Computed values

Formula, System, Method, Remark, Result
clean Ag(111), "ordered monolayer of the carboxylic acid C13H26O2 (R-COOH → RCOO* + ½ H2, R = dodecyl), coverage 4.63 molecules nm⁻², 1 per surface cell", optB88-vdW on rev-vdW-DF2 geometries, this kind of calculation missed its lab check; such changes were mostly too negative; noisy by about 0.05 eV, change in work function on coating -0.61 eV
clean Mo(110), "ordered monolayer of the phosphonic acid C12H27O3P (R-PO(OH)2 → RPO3* + H2, R = dodecyl), coverage 4.09 molecules nm⁻², 2 per surface cell", BEEF-vdW on rev-vdW-DF2 geometries, this kind of calculation missed its lab check; such changes were mostly too negative, change in work function on coating -1.37 eV
clean W(110), "ordered monolayer of the carboxylic acid C19H38O2 (R-COOH → RCOO* + ½ H2, R = octadecyl), coverage 3.54 molecules nm⁻², 1 per surface cell", optB88-vdW on rev-vdW-DF2 geometries, "this kind of calculation missed its lab check; such changes were mostly too negative; noisy by about 0.05 eV; a carboxylate has bent over, and binds through its carbon too", change in work function on coating -1.04 eV
α-cristobalite SiO2(101) slab with a single-silanol surface coverage of 4.9 per nm², "ordered monolayer of the silanetriol C8H20O3Si (O-H* + R-Si(OH)3 → O-Si(OH)2R* + H2O, R = octyl), coverage 2.45 molecules nm⁻², 1 per surface cell", BEEF-vdW on rev-vdW-DF2 geometries, this kind of calculation missed its lab check; such changes were mostly too negative; the silanes aren't cross-linked, "change in work function on coating (the step in the vacuum level, with no band bending) -0.04 eV"
bare monoclinic ZrO2(-111), "ordered monolayer of the sulfonic acid C18H38O3S (R-SO3H → RSO3* + H*, R = octadecyl, H* on a surface anion), 4.51 molecules per nm², 2 per cell", optB88-vdW on rev-vdW-DF2 geometries, this kind of calculation missed its lab check; such changes were mostly too negative, "change in work function on coating (the step in the vacuum level, with no band bending) -0.39 eV"
clean Cu(100), "ordered monolayer of the thiol C2H6S (R-SH → RS* + ½ H2, R = ethyl), coverage 5.26 molecules nm⁻², 2 per surface cell", optB88-vdW on rev-vdW-DF2 geometries, this kind of calculation missed its lab check; without the metal adatoms that real thiolates bind; such changes were mostly too negative; noisy by about 0.05 eV, change in work function on coating -1.87 eV
pristine α-Al2O3(0001), "ordered monolayer of the thiol C6H6S (R-SH → RS* + H*, R = phenyl, H* on a surface anion), coverage 5.11 molecules nm⁻², 2 per surface cell", optB88-vdW on rev-vdW-DF2 geometries, this kind of calculation missed its lab check; such changes were mostly too negative, "change in work function on coating (the step in the vacuum level, with no band bending) 0.52 eV"
clean (100) facet of TiN, "ordered monolayer of the phosphonic acid C12H27O3P (R-PO(OH)2 → RPO3* + H2, R = dodecyl), coverage 3.74 molecules nm⁻², 1 per surface cell", r²SCAN+rVV10 on rev-vdW-DF2 geometries, this kind of calculation missed its lab check; such changes were mostly too negative, change in work function on coating 0.84 eV
clean Au(111), "ordered monolayer of the carboxylic acid C9H18O2 (R-COOH → RCOO* + ½ H2, R = octyl), coverage 4.58 molecules nm⁻², 1 per surface cell", rev-vdW-DF2, this kind of calculation missed its lab check; such changes were mostly too negative; without the herringbone reconstruction, change in work function on coating -0.90 eV
clean Ta(110), "ordered monolayer of the carboxylic acid C19H38O2 (R-COOH → RCOO* + ½ H2, R = octadecyl), coverage 4.35 molecules nm⁻², 1 per surface cell", BEEF-vdW on rev-vdW-DF2 geometries, "this kind of calculation missed its lab check; such changes were mostly too negative; a carboxylate has bent over, and binds through its carbon too", change in work function on coating -1.51 eV
bare (101) surface of anatase TiO2, "ordered monolayer of the thiol C4H10S (R-SH → RS* + H*, R = butyl, H* on a surface anion), coverage 5.17 molecules nm⁻², 2 per surface cell", optB88-vdW on rev-vdW-DF2 geometries, "this kind of calculation missed its lab check; such changes were mostly too negative; protons moved, so the layer isn't quite the equation's product", "change in work function on coating (the step in the vacuum level, with no band bending) -1.39 eV"
adsorbate-free monoclinic HfO2(001) surface, "ordered monolayer of the amine C6H7N (R-NH2 → RNH2*, R = phenyl), coverage 3.79 molecules nm⁻², 2 per surface cell", optB88-vdW on rev-vdW-DF2 geometries, this kind of calculation missed its lab check; such changes were mostly too negative, "change in work function on coating (the step in the vacuum level, with no band bending) -1.82 eV"
bare wurtzite ZnO(10-10), "ordered monolayer of the thiol C4H10S (R-SH → RS* + H*, R = butyl, H* on a surface anion), 4.47 molecules per nm², 3 per cell", r²SCAN+rVV10 on rev-vdW-DF2 geometries, this kind of calculation missed its lab check; such changes were mostly too negative, "change in work function on coating (the step in the vacuum level, with no band bending) -0.63 eV"
bare monoclinic WO3(001), "ordered monolayer of the carboxylic acid C3H6O2 (R-COOH → RCOO* + H*, R = ethyl, H* on a surface anion), 3.69 molecules per nm², 2 per cell", rev-vdW-DF2, "this kind of calculation missed its lab check; such changes were mostly too negative; protons moved, so the layer isn't quite the equation's product", "change in work function on coating (the step in the vacuum level, with no band bending) -2.03 eV"
H-terminated Si(100)-(2×1) (one H per dimer atom), "ordered monolayer of the alkene C13H24 (Si-H* + R-CH=CH2 → Si-CH2CH2R*, R = undec-10-enyl), coverage 3.38 molecules nm⁻², 2 per surface cell", optB88-vdW on rev-vdW-DF2 geometries, this kind of calculation missed its lab check; such changes were mostly too negative, "change in work function on coating (the step in the vacuum level, with no band bending) -0.53 eV"
clean (111) facet of Cu2O, "ordered monolayer of the phosphonic acid C4H11O3P (R-PO(OH)2 → RPO3H* + H*, R = butyl, H* on a surface anion), coverage 4.84 molecules nm⁻², 3 per surface cell", rev-vdW-DF2, "this kind of calculation missed its lab check; such changes were mostly too negative; a non-stoichiometric surface may be more stable; not every molecule is bonded to the surface; protons moved, so the layer isn't quite the equation's product; includes a rearrangement of the surface", "change in work function on coating (the step in the vacuum level, with no band bending) -1.31 eV"
clean Ru(0001), "ordered monolayer of the sulfonic acid C8H18O3S (R-SO3H → RSO3* + ½ H2, R = octyl), coverage 4.54 molecules nm⁻², 2 per surface cell", rev-vdW-DF2, this kind of calculation missed its lab check; such changes were mostly too negative, change in work function on coating -3.04 eV
bare Co(0001), "ordered monolayer of the phosphonic acid C8H19O3P (R-PO(OH)2 → RPO3H* + ½ H2, R = octyl), 3.17 molecules per nm², 1 per cell", rev-vdW-DF2, this kind of calculation missed its lab check; such changes were mostly too negative, change in work function on coating -1.08 eV